Within r2SCAN, a neutral Y vacancy (next to 4 Pt and 12 Zn) in Y3Pt2Zn9 [C2/m] (28-atom cell) is found to have a mean outward shift of the defect site's first shell of neighbours of -0.045 Å and a largest shift of a host atom of 0.308 Å. A neutral vacancy on the In sublattice (V<sub>In</sub>) (site 1 of 3) in Ca<sub>2</sub>AgIn<sub>8</sub> [P4/mmm, tetragonal] (supercell size: 33 atoms) was studied in r2SCAN, where its mean outward shift of the defect site's first shell of neighbours equals -0.047 Å and its largest shift of a host atom equals 0.181 Å. Within HSE06, a neutral vacancy on the O sublattice (V<sub>O</sub>) (site 5 of 5) in Mg<sub>2</sub>AsPO<sub>7</sub> [Cm, monoclinic] (supercell size: 55 atoms) is found to have a mean outward shift of the defect site's first shell of neighbours of -0.187 Å and a largest shift of a host atom of 0.624 Å. A neutral vacancy on the Ti sublattice (V<sub>Ti</sub>) (site 2 of 2) in HfZr<sub>2</sub>Ti<sub>3</sub>N<sub>6</sub> [P2/m, monoclinic] (supercell size: 24 atoms) was studied in r2SCAN, where its mean outward shift of the defect site's first shell of neighbours equals 0.139 Å and its largest shift of a host atom equals 0.144 Å. Neutral Sn on the Pd site (Sn<sub>Pd</sub>) (site 2 of 2) in Pd<sub>3</sub>Sn [I4/mmm, tetragonal] (supercell size: 32 atoms) was studied in r2SCAN, where its mean outward shift of the defect site's first shell of neighbours equals 0.020 Å and its largest shift of a host atom equals 0.174 Å. A neutral vacancy on the Sn sublattice (V<sub>Sn</sub>) (site 1 of 4) in Sn<sub>8</sub>GeSi<sub>7</sub> [P-4, tetragonal] (supercell size: 32 atoms) was studied in r2SCAN, where its mean outward shift of the defect site's first shell of neighbours equals 0.081 Å and its largest shift of a host atom equals 0.118 Å. Within r2SCAN, neutral S on the Se site (S<sub>Se</sub>) in HfSn<sub>3</sub>S<sub>6</sub>Se<sub>2</sub> [C2/m, monoclinic] (supercell size: 24 atoms) is found to have a mean outward shift of the defect site's first shell of neighbours of -0.021 Å and a largest shift of a host atom of 0.150 Å. Within r2SCAN, a neutral vacancy on the C sublattice (V<sub>C</sub>) (next to 3 Hf and 3 Zr) in Hf<sub>2</sub>ZrC<sub>3</sub> [C2/m, monoclinic] (supercell size: 24 atoms) is found to have a mean outward shift of the defect site's first shell of neighbours of 0.073 Å and a largest shift of a host atom of 0.077 Å. Within r2SCAN, a neutral vacancy on the Si sublattice (V<sub>Si</sub>) (site 2 of 3) in La<sub>2</sub>Rh<sub>3</sub>ZnSi<sub>4</sub> [P-4m2, tetragonal] (supercell size: 40 atoms) is found to have a mean outward shift of the defect site's first shell of neighbours of -0.054 Å and a largest shift of a host atom of 0.073 Å. Neutral P on the Ga site (P<sub>Ga</sub>) (next to 2 As and 2 P) in Ga<sub>3</sub>Al<sub>4</sub>P<sub>2</sub>As<sub>5</sub> [I-4m2, tetragonal] (supercell size: 28 atoms) was studied in PBEsol, where its mean outward shift of the defect site's first shell of neighbours equals 0.005 Å and its largest shift of a host atom equals 0.042 Å. Neutral In on the Al site (In<sub>Al</sub>) (next to 6 In and 3 La) in LaInAl [P31m, trigonal] (supercell size: 27 atoms) was studied in r2SCAN, where its mean outward shift of the defect site's first shell of neighbours equals 0.064 Å and its largest shift of a host atom equals 0.081 Å. Neutral Si on the Mo site (Si<sub>Mo</sub>) in Mo<sub>2</sub>Si<sub>3</sub>C<sub>5</sub> [Cm, monoclinic] (supercell size: 30 atoms) was studied in r2SCAN, where its mean outward shift of the defect site's first shell of neighbours equals -0.135 Å and its largest shift of a host atom equals 0.360 Å. A neutral vacancy on the Cu sublattice (V<sub>Cu</sub>) in AuCuNi<sub>3</sub>Sn<sub>2</sub> [P1, triclinic] (supercell size: 35 atoms) was studied in r2SCAN, where its mean outward shift of the defect site's first shell of neighbours equals 0.002 Å and its largest shift of a host atom equals 0.088 Å. Neutral Bi on the Ni site (Bi<sub>Ni</sub>) (12-fold site) in Ni<sub>5</sub>GaBi [P4/mmm, tetragonal] (supercell size: 28 atoms) was studied in r2SCAN, where its mean outward shift of the defect site's first shell of neighbours equals 0.114 Å and its largest shift of a host atom equals 0.193 Å. Within r2SCAN, a neutral vacancy on the Sc sublattice (V<sub>Sc</sub>) (next to 1 P and 4 S) in Sc<sub>8</sub>P<sub>3</sub>S<sub>4</sub> [C2/m, monoclinic] (supercell size: 30 atoms) is found to have a mean outward shift of the defect site's first shell of neighbours of 0.018 Å and a largest shift of a host atom of 0.083 Å. Neutral Cu on the Mg site (Cu<sub>Mg</sub>) in MgCuP [F-43m, cubic] (supercell size: 24 atoms) was studied in r2SCAN, where its mean outward shift of the defect site's first shell of neighbours equals -0.079 Å and its largest shift of a host atom equals 0.085 Å.